crystal & space group & case & functional & calculated minimum vertical band gap [eV] \\
\hline
Sb2AsSe2 & C2/m & sheet, 2 layers & HSE12s+SOC & 0.916 \\